DFT results

At the LDA level, the (010) surface of TaNbAsP [Imm2] (5.1 Å film) shows an electron work function of 4.73 eV.